Within r2SCAN, a neutral Sn_{Se} center (2-fold site) in a sheet of Sn3Se3S (28-atom simulation cell) (remark: doubtful) is found to have an IP of 4.65 eV.
Within MACE-MPA-0 (machine-learned potential), Co4CuAg5Al4 [P-1, #2] is found to have a Debye temperature derived from elastic moduli of 310.5 K.
Within PBEsol, the (101) face of Ta4VMn5 [P4/mmm, #123] (film thickness 8.8 Å) is found to have a vacuum work function of 3.98 eV.
Within PBEsol, InAl2P2As [Cm] (remark: without LO-TO splitting) is found to have a highest Γ-point phonon frequency of 435 cm^-1.
A neutral V_{Ni} center in Ni3Bi2Se2 [I213, #199] (28-atom cell, μi = μi(pure element)) was studied in rMS-RPBEl (remark: doubtful: it includes the strain energy of another functional's geometry), where its E_form equals 0.42 eV.
MgPd2Zn [I4/mmm, #139] was studied in r2SCAN+SOC, where its DOS near EF (about ±0.4 eV) equals 0.254 states/eV per atom.
Ru2IrCuAl4 [P4/mmm, #123] was studied in r2SCAN-L, where its DOS near EF (about ±0.4 eV) equals 0.317 states/eV per atom.
Within rVV10, Hf8Ru2CoRh [I4/mmm, #139] is found to have a DOS near EF (about ±0.4 eV) of 0.947 states/eV per atom, a spin polarisation near the Fermi level of -3.60 % and a maximum site-projected spin moment of 0.772 μ_B.
An Au_{Mg} center in B3 magnesium telluride (substituted fraction x = 1/27) was studied in r2SCAN+D3(BJ), where its total spin moment ms of the cell equals 1 μ_B and its maximum site-projected spin moment equals 0.184 μ_B.
The (100) surface of PtTe5 [P2/m] (20.4 Å film) was studied in HISS, where its vacuum work function equals 5.28 eV.
Ta2Nb2Mn [I4/mmm] was studied in PBEsol, where its cell volume per atom equals 16.0 Å³/atom.
Within r2SCAN, the (001) face of Y5NiSe4 [I4/m, #87] (film thickness 11.4 Å) is found to have an average nearest-neighbor distance ⟨dNN⟩ of 2.738 angstrom, a separation of the film's two opposite outermost atomic planes of 8.968 angstrom and a shortest interatomic distance d_min of 2.586 angstrom.
A neutral V_{I} center in K2TeBr4I2 [C2/m, #12] (36-atom cell, μi = μi(pure element)) was studied in PBEsol, where its E_form equals 1.33 eV.
Within r2SCAN, a nanosheet of AuCoF6 [P-1, #2] (1 monolayer) is found to have a total magnetic moment per atom of 0.50 μ_B/atom.
Within BEEF-vdW, a neutral Sn-on-Co antisite in La5CoSn [P4/mmm] (28-atom cell) is found to have a DOS near EF (about ±0.4 eV) of 1.161 states/eV per atom.
Within HSE06, a thin film exposing the (100) face of Mg2Ir3Zn6 (about 9 Å thick, orientation given in the ordered crystal's axes, with cadmium in place of the outermost magnesium) is found to have a vacuum work function of 4.13 eV.
A neutral Co_{i} center in Sc3RuCoGa4 [P3, #143] (27-atom cell, μi = μi(pure element)) was studied in optB88-vdW (remark: doubtful: it includes the strain energy of another functional's geometry), where its E_form equals 1.74 eV.
Pt substituting for Pd (site 1 of 3) in Sr2Pd4CuSn3 [P-4m2] (1 in 16) was studied in PBEsol, where its energy of substitution equals -0.09 eV.
ScPdIn5 [P4/mmm, #123] was studied in HSE12, where its DOS near EF (about ±0.4 eV) equals 0.309 states/eV per atom.
A Lu_{Y} center in Y3Sc2Sb3 [P63/mcm, #193] (substituted fraction x = 1/12) was studied in HSE06, where its DOS near EF (about ±0.4 eV) equals 0.604 states/eV per atom.
Within rMS-RPBEl, AuSn3Sb2 [I4/mmm, #139] is found to have a DOS near EF (about ±0.4 eV) of 0.458 states/eV per atom.
Within r2SCAN+SOC, a Ga_{Mo} center in α-molybdenum diboride [P6/mmm, #191] (substituted fraction x = 1/8) is found to have a DOS near EF (about ±0.4 eV) of 0.446 states/eV per atom.
Hf4IrRh3As4 [P-43m] was studied in PET-OMat-S+D3(BJ) (machine-learned potential), where its cell volume per atom equals 18.3 Å³/atom.
BaZn [P63/mmc, #194] was studied in BEEF-vdW (remark: doubtful: it includes the strain energy of another functional's geometry), where its ΔHf equals -0.21 eV/atom.
A neutral V_{Ag} center (11-fold site) in SrMgAg5 [I-4m2, #119] (28-atom cell, μi = μi(pure element)) was studied in r2SCAN, where its E_form equals 0.72 eV.
Within HISS+SOC, the (11-20) face of BaHfAs2 [R-3m, #166] (film thickness 4.0 Å) is found to have a calculated minimum direct band gap of 1.873 eV.
A neutral V_{Ga} center (12-fold site) in BaNi4Ga6 [P-6m2, #187] (33-atom simulation cell) was studied in PBEsol, where its DOS near EF (about ±0.4 eV) equals 0.486 states/eV per atom.
A neutral V_{F} center in ZrP2O6F2 [P-3, #147] (33-atom simulation cell) was studied in rev-vdW-DF2 (remark: doubtful), where its total spin moment ms of the cell equals 1 μ_B.
Within r2SCAN, the (001) face of In2VO5 [Cmcm, #63] (film thickness 5.1 Å) is found to have a DOS near EF (about ±0.2 eV) of 0.230 states/eV per atom, a spin polarisation near the Fermi level of 61.20 % and a maximum site-projected spin moment of 0.610 μ_B.
Within PBEsol, the (010) surface of Ni3Cu [C2/m] (4.9 Å film) is found to have an E_surf of 2.57 J/m².
A neutral S_{Hf} center (site 1 of 2) in Hf2TaS3Se3 [P3m1, #156] (36-atom simulation cell) was studied in r2SCAN+D3(BJ), where its DOS near EF (about ±0.4 eV) equals 0.240 states/eV per atom.
Within GAM, the (010) surface of Y3Sc2InN6 [Cmmm] (7.1 Å film) is found to have a calculated minimum direct band gap of 1.100 eV.